1. InGaZnO₄ quenched into the amorphous state at 3 K ps⁻¹, O atom (bonded to 3 In and 1 Zn; 2.58 Å from the defect) at an O vacancy holding one H (charge +1; as H on metal; the missing O was bonded to 2 Ga and 1 Zn; nearest metals Ga at 1.8 Å, Ga at 2.0 Å, Zn at 2.7 Å, Zn at 2.9 Å and Zn at 3.2 Å): r²SCAN (remark: not checked against measurements; a learned potential made the glass; without the cell's charged background, about 0.2 eV higher per unit of positive charge; with the core hole its sign may differ) initial-state O 1s binding-energy shift (relative to its element's mean in the defect-free film) -0.46 eV, initial-state O 1s binding-energy shift (relative to the same atom without the defect) -0.62 eV